Calculations on Zn3Sn2O7 (Cmc21) with r2SCAN yield a 1D u_rms(Zn) at 0 K of 0.043 angstrom, a 1D u_rms(Sn) at 0 K of 0.030 angstrom and a 1D u_rms(O) at 0 K of 0.055 angstrom.

Calculations on AgZrSi2O7 (C2) with r2SCAN yield an average self-force constant of Ag of 128 N/m, an average self-force constant of Zr of 354 N/m, an average self-force constant of Si of 695 N/m and an average self-force constant of O of 301 N/m.

With r²SCAN+rVV10, we obtain for Ba2ZrTe2S2 (I4/mmm) (at 600 K) a third-order anharmonic force in classically sampled thermal configurations as a percent of the harmonic force of 25, a four-phonon percentage of the total scattering rate of heat-carrying phonons of 21 and a percentage contribution of tunneling to thermal conductivity of 16.

With r2SCAN, we obtain for SbB2O4F (P32) (at T = 300 K) a grain-interior phonon thermal conductivity parallel to a at 100 nm grain size of 1.4 W m⁻¹ K⁻¹, a phonon thermal conductivity in the b direction inside one 100 nm grain of 1.4 W m⁻¹ K⁻¹ and a κ_L along c in a single 100 nm grain of 3.0 W m⁻¹ K⁻¹.